| Crystal | Symmetry | System | Functional | Remark | Result |
|---|---|---|---|---|---|
| Al5P2Sb3 | R3m | neutral Sb vacancy (site 1 of 3), 70-atom cell | HSE06 | doubtful | total spin moment m_s of the cell 1 μB |
| TlSe-type InGaTe2 | I4/mcm | Ni substituting for Ga, 1 in 8 | GGA-PBEsol | doubtful: the moment doesn't fit the electron count, so bands are partly filled on this k-mesh | total spin moment m_s of the cell 1.828 μB; max. atomic spin moment m_s 0.799 μB |
| GaScSr2O5 | Cm | Pb dopant on a Ga site, 1 in 4 | GGA-PBEsol | doubtful: it relaxed to a cell whose proportions differ from the given one's by over 8% | total spin moment m_s of the cell 1 μB; max. atomic spin moment m_s 0.168 μB |
| InNa3Cl6 | R-3 | Se dopant on a Cl site, 1 in 18 | GGA-PBEsol | - | total spin moment m_s of the cell 1 μB; max. atomic spin moment m_s 0.365 μB |